formula & space group & system & theory & computed band gap [eV] & experiment \\
\hline
ZnIn2Te4 & P-42m & - & DFT-LDA & 0.66 & ZnIn2Te4 (phase not stated): band gap 1.35 eV (300 K, indirect, unpolarized, reflection) \\
BeHgZnS3 & Imm2 & +1.5% biaxial strain in the (100) plane & hybrid DFT (HSE06) & 2.21 & - \\
Ga4TeSe2S & Pm, #6 & - & MS2 & 1.17 & - \\
In6PSb5 & C222 & at 2 GPa & r²SCANh & 0.74 & - \\
SrBaNH & R3m, #160 & - & DFT (PBEsol) & 1.52 & - \\
Ag2InGaO4 & P-3m1 & - & hybrid DFT (HSE06) & 1.76 & - \\
Sr4SbPBr2 & I-4m2, #119 & - & DSH & 2.33 & - \\
LaZrNi2 & Amm2 & - & optB86b-vdW & 0.00 & - \\
Pb3Se4 & C2/m & on the lattice of Sn3Se4 & DFT (PBEsol) & 0.00 & - \\
Mg2Cd3ZnTe6 & C222 & - & DFT-LDA & 1.03 & - \\
Ga2PSb & P-4m2, #115 & - & hybrid DFT (HSE06) & 0.86 & - \\
VPt & P4/mmm & +1% biaxial strain in the (001) plane & DFT (r2SCAN) & 0.00 & - \\
AlB3N4 & Pm, #6 & -1.5% uniaxial strain parallel to [001] & GFN1-xTB (tight binding) & 1.12 & - \\
GeSi4C5 & I-4, #82 & using the SnSi4C5 cell parameters & DFT (PBEsol) & 1.40 & - \\
V2PdN & R3m, #160 & - & r²SCAN+rVV10 & 0.00 & - \\
RbNa4CuO2Se & P4/mmm & - & hybrid DFT (HSE06) & 2.58 & - \\